NaFeAlF6 [Imma] by PBE+U → formation energy -3.22 eV/atom